Calculated properties

a mean-field microkinetic model on RPBE//rev-vdW-DF2 (worse than guessing on published processes) gives thermal ALD of Ru on Ru(0001) from Ru(C6H6)(tmm), then O3, then H2 (doses: 10 Pa for 2 s then 100 Pa for 10 s then 100 Pa for 10 s, with 5 s purges, tmm: trimethylenemethane) (remark: this model missed its lab check; the model has no sink for the precursor's carbon, so any that stays limits growth; no growth of Ru; that may be false, as this functional puts deposition too far uphill) a net Ru growth per cycle (200 °C) of 0.00 atoms/nm² and a net Ru growth per cycle (300 °C) of 0.00 atoms/nm².